* Na3InP2 (Ibam), -2% isotropic strain within the (001) plane: DFT-r2SCAN ε∞ (isotropic average) 6.653, isotropically averaged refractive index n(λ → ∞) 2.579
* Be2Mg2Se3S (Cm): DFT-r2SCAN ε(0) 7.7
* Sc2SiGeS6 (R3), constrained to the Sc2SiGeSe6 lattice: HSE06+D3(BJ) calculated direct gap Eg,dir 2.248 eV
* AgCuCdSiTe4 (I-4), +2% isotropic strain within the (110) plane: DFT-HSE06 volume 30.6 Å3/atom
* RuTi2 (I4/mmm): DFT-r2SCAN volume 15.2 Å3/atom
* B4P2AsSb (P-4m2): DFT-PBEsol calculated E_gap 0.58 eV
* AgIn2AlF6 (Fm-3m): PET-MAD-S 1.6 (machine-learned potential) (remark: doubtful: the cell is unstable against strain in DFT) second-order elastic constant C11 87.19 GPa, second-order elastic constant C12 54.36 GPa, second-order elastic constant C44 -2.36 GPa
* Mo2Ga (I4/mmm): HISS calculated E_gap 0.00 eV
* La2O2Te (I4/mmm): DFT-HSE06 calculated direct gap Eg,dir 3.075 eV
* MgRh2Al (P4/mmm): MACE-MPA-0 (machine-learned potential) bulk modulus B 144 GPa
* BaYCuSe3 (Cmcm): DFT (LDA) calculated E_gap 0.90 eV
* CaAgAsO4 (I-4): vdW-DF-cx (remark: doubtful: it relaxed to a cell whose proportions differ from the given one's by over 8%) electron effective mass 0.49 mₑ